First-principles data

In2Al5As7 in R3m / PBEsol / hole conductivity effective mass (directional harmonic mean): 0.180 m₀ / modulus of rigidity (Hill average): 35.01 GPa / modulus of elasticity (Hill average): 89.41 GPa / elastic constant C11: 119.9 GPa / elastic constant C12: 43.22 GPa